| Formula | Functional | Remark | Energy of the substitutional Mo above the most stable state of Mo there [eV] | Energy of the pair of substitutional Mo and a vacancy on W sites above the most stable state of Mo there [eV] | Energy of the Mo interstitial or interstitialcy above the most stable state of Mo there [eV] |
|---|---|---|---|---|---|
| Mo diffusion along the Σ3 (111)[1-10] symmetric tilt grain boundary in bcc W | DFT-r2SCAN | this method missed its lab check | 0.00 | 1.35 | 0.95 |